{"formula": "ordered CaZn2In0.5Ga1.5", "sg": "C222", "case": "Sn substituting for Zn (Sn(Zn)) (site 1 of 3), 1 out of 12", "xc": "r²SCAN+SOC", "substitution energy [eV]": 0.1}
{"formula": "double perovskite Ca2AlNbO6", "case": "(010) surface plane, 5.4 Å thick film", "xc": "r²SCAN+D3(BJ)", "ionization potential [eV]": 5.2}